| Crystal | Symmetry | Case | experiment | Theory | Calculated band gap [eV] |
|---|---|---|---|---|---|
| 1T-HfSe2 | - | -2.4% (0001) biaxial strain | unstrained HfSe2 (P-3m1): band gap = 1.13 eV | HSE06+D3(BJ) | 0.75 |
| BeS | P4_2/mnm, #136 | +1% axial strain along [001] at fixed cross-section | unstrained BeS (F-43m): band gap = 5.5 eV | DD-r2SCANH | 4.95 |
| Rb2CAs2 | C2/m, #12 | - | - | MVS | 1.90 |
| Tl2H2I3Br | Fmm2, #42 | +1% (001) biaxial strain | - | DFT-LDA | 1.30 |